DFT results

- Be$_2$Zr in No. 191, compare: mixture: LDA LDA equilibrium volume 12.99 Å³ per atom, E$_{form}$ calculated within the LDA -0.131 eV/atom